First-principles data

Cu2ZnGeS3Te (Cm, no. 8), +1.5% shear deformation between [001] and [010] / HSE06 / calculated direct band gap: 1.214 eV / strain-induced change in total energy: 0.535 meV per atom / shear component of the stress tensor: 0.551 GPa
cobalt nickel gallium germanide (CoNi3Ga4Ge4) (I-42m, no. 121), -2.4% uniaxial deformation along [110] / PBEsol / lowest ω_opt(Γ) (< 0 if imaginary): 89.49 cm^-1
Cs2Au2Se3S (Amm2, no. 38) / optB88-vdW / hole effective mass (harmonic mean over directions): 1.033 m_e
Ca-Pd-Pt-Ga compound CaPdPtGa2 (I-4m2, no. 119) / r2SCAN / formation energy per atom: -0.83 eV per atom
Au4CuSi (P4/mmm) / PET-OMat-S (machine-learned potential) / compression modulus: 105 GPa
indium gallium aluminum nitride (In2GaAl2N5) (R3m, no. 160), -1% uniaxial deformation along [1-100] / SevenNet-0 (machine-learned potential) / strain-induced change in total energy: 0.820 meV per atom / uniaxial stress (+ tensile, − compressive): -2.013 GPa
SrPdO3 (P6322) / r²SCAN+D3(BJ) / lowest ω_opt(Γ) (< 0 if imaginary): 28.31 cm^-1 / average electronic part of the relative permittivity: 4.834 / directionally averaged long-wavelength refractive index: 2.199 / extraordinary minus ordinary refractive index: 0.708
Ta-Ni-Ga compound TaNi6Ga (P4/mmm, no. 123) / MACE-MPA-0 (machine-learned potential) (remark: without LO-TO splitting) / highest Γ-point phonon frequency: 249 cm^-1
cubic zirconium monophosphide / PET-OMAD-S (machine-learned potential) / shear modulus (VRH average): 59.21 GPa / E_VRH: 155.5 GPa / C11: 332.3 GPa / C12: 41.66 GPa / C44: 29.12 GPa / Poisson's ratio ν_H in the Hill approximation: 0.313
LaZrCo2Si2 (P-3m1), -3% biaxial strain in the (0001) plane / SevenNet-l3i5 (machine-learned potential) (remark: without LO-TO splitting) / highest Γ-point phonon frequency: 316 cm^-1
Cd2HgSSe2 (Cmc21) / r2SCAN / hole effective mass (harmonic mean over directions): 0.234 m_e
Cs2MgBrClI2 (Immm, no. 71) / LDA / compression modulus: 21 GPa